DFT results

PBE+D3(BJ) predicts that Ga4Al2P3Sb3 (Pmm2) (remark: doubtful: it includes the strain energy of another functional's geometry) has a total energy with respect to the P-4m2 configuration with 44% unlike-atom pairs of -0.168 meV/atom.
GFN1-xTB (tight binding) predicts that Ga2AlAs3 (P-4m2) (P-4m2-type order, 22% pairs of dissimilar atoms) has a total energy with respect to the P-4m2 configuration with 44% unlike-atom pairs of 8.714 meV/atom.